Computed values

Interstitial O diffusion in 4H-carborundum [No. 186] (path: the lowest for long-range travel within one plane, charge 0) was studied in PBEsol (remark: a rival form or path lies close; not checked against measurements), where its lowest principal component of the activation elastic dipole tensor, transition state minus the orientation average of the ground state (positive if the crystal expands) equals -22.7 eV, its middle eigenvalue of ΔP = P_saddle − ⟨P_ground state⟩, with ⟨ ⟩ the average over orientations (positive for lattice expansion) equals 10.7 eV and its max. principal value of the migration dipole tensor, transition state minus orientational average of the ground state (> 0 for expansion) equals 13.6 eV.

Within RPBE//rev-vdW-DF2, the reaction Ru(acac)2(CO)2* → Ru(acac)2(CO)* + CO* on Ru(0001) precovered with 5.7 NH per nm² (1.59 nm² cell, acac: acetylacetonate) (remark: the reactant is unbound in this method, so this means little) is found to have an ETS − EIS, with the adsorbed reactant as initial state of 0.16 eV.

Al on Ga's site with added F near the interface of amorphous SiO2 on amorphous InGaZnO4 (model 2) (at a depth of 2.3 Å in amorphous InGaZnO4 from interface 1) was studied in HSE06 (remark: one site in one model; its depth differs with its charge), where its integrated spin density in charge state +1 equals 0.00 μB.

Within r2SCAN-D4/SMD//B3LYP-D4, the aqueous cleavage of the Si-O bond of SiF3-OSO2OH (a cluster model of SiO2 in sulfuric acid) by F⁻ (3 additional explicit H₂O, etchant at 1 mol L⁻¹, associative reaction path) (remark: this method missed its lab check) is found to have a Gibbs free energy barrier at 25 °C (largest rise from the reactants or any preceding minimum) of 20.2 kJ mol⁻¹ and a log10(k_Eyring/s⁻¹) per bond at 25 °C with 1 mol/L etchant of 9.2.

oxygen-deficient Y-doped rutile TiO2 (2 Ti-site Y and 1 O vacancy in 8 f.u.) ((101) film commensurately strained to a RuO2 substrate, minimum-energy configuration among those examined, P1, ideal rutile crystal axes, single domain, 0 K, all strains held constant) was studied in PBEsol (remark: the same calculation in r2SCAN+rVV10 missed its lab check; the rutile cell is partly reconstructed; the cell is polar, so this may be a frozen ferroelectric's response; r2SCAN+rVV10 missed a lab check of how strain shifts anatase's soft mode; undoped rutile TiO2 comes out much too soft), where its change in out-of-plane polarization from 0 to 1 MV/cm, for the softer sign of the field equals 4.30 μC/cm2 and its out-of-plane energy storage density at 1 MV/cm (softer polarity) equals 2.15 J/cm³.

Within PBEsol, the band of the O-H stretch of weakly hydrogen-bonded OH bonded to two Al (the lower in wavenumber of 2 such; one mode per cell) at the reacting site after the step O-H* + SiMe2(NMe2)2 → O-SiMe2(NMe2)* + HNMe2 on hydroxylated α-Al2O3(0001), with 15.3 bridging OH per nm² (1.4 nm² cell) (remark: such values missed their lab check in r2SCAN+rVV10; the product may have lower forms) is found to have a harmonic frequency of 3723 cm⁻¹.

fluorine substituting for oxygen in amorphous indium gallium zinc oxide (In:Ga:Zn = 3:1:1) (at the oxygen site with four indium nearest neighbours at 2.12, 2.24, 2.34 and 2.37 Å prior to defect formation) was studied in r2SCAN (remark: a learned potential made the glass; not checked against measurements; one site in one model; the ion has left its site, so it's more like an interstitial near a neutral vacancy; in a larger cell the conduction band may take its electrons; a lower form of another sort isn't counted), where its (+/−) defect level below the bottom of the conduction band equals -1.13 eV.

Within PBE0-D3(BJ)/SMD//B3LYP-D4 with no outer waters, the aqueous conversion of [MoF3(OH)(H2O)2] (distorted octahedral, triplet) to [MoF3(OH)(H2O)] (trigonal bipyramidal, triplet) (equation balanced using liquid H2O) (remark: not checked against measurements) is found to have a ΔG°(25 °C) of 18.4 kJ mol⁻¹.

Within RPBE at r2SCAN's lattice, Si on Ga's site next to Zn on Ga's site in InGaZnO4 [P2/m] (Ga and Zn ordered in rows, charge 0, C1 symmetry, local vibrational mode: the highest of 4) (remark: its lab check passed, but had no case like this) is found to have a harmonic vibrational frequency of 901 cm⁻¹.

PH3 adsorbed on fluorinated monoclinic HfO2(001), with 7.6 bridging F per nm² (coverage 0.95 per nm², intact) was studied in HSE06-D3//r2SCAN+rVV10 (remark: not checked against measurements; one of several forms of this termination; the surface is metastable, as it has a lower form), where its E_ads (negative for stable adsorption) equals -0.93 eV.

Within r2SCAN+rVV10, one NH3 molecule in hydrogenated amorphous silicon carbonitride (SiCN:H) with 39% H (modelled as Si36N22C28H54) (at one cell's bottleneck, centred 1.84 Å from the nearest atom of the undisturbed glass, closest contact H to H 1.97 Å) (remark: not checked against measurements; the glass is a bond-switching model) is found to have an activation energy for permeation, from the gas phase to the top of the easiest path through the glass of -0.02 eV, a diffusion energy barrier ΔE_diff (top of the easiest pathway through the glass, with the lowest-energy site as zero) of 0.43 eV and a zero-point energy (ZPE) correction to the energy barrier for permeation of 0.06 eV.

Within rev-vdW-DF2 on r2SCAN+rVV10 geometries, the reaction Si-Si + H2 → Si-H + H-Si of one molecule with one Si-Si bond in a-Si:H with 10 at.% H (H12Si108 model) (via the lowest-energy TS located among the bonds studied) (remark: barely checked against measurements; a learned potential made the glass; probably about 0.2 eV too low, to judge by coupled cluster on molecules) is found to have an E_act with respect to the molecule's most favorable state next to the bond of 0.70 eV.